Calculations on ZnNiVO4 (C2221) with DFT-HSE06 yield a calculated direct band gap of 2.94 eV.